compound	symmetry	system	functional	remark	result
Hf6CuTe2	-	(10-10) film, about 13 Å thick (on the ordered crystal's own axes), with Ti for the outermost Hf	GGA-PBEsol	doubtful: the cells may be in different spin or electronic states, so their differences needn't come from the stated change	electronic density of states near the Fermi level (within about 0.2 eV) 0.785 states/eV per atom
Zr2IrCo	R-3m	neutral Co-on-Zr antisite, 32-atom cell	r²SCAN	-	electronic density of states near the Fermi level (within about 0.4 eV) 0.508 states/eV per atom; near-EF spin polarization -4.80 %; total magnetization of the cell 2.72 μB; max. atomic spin moment ms 2.230 μB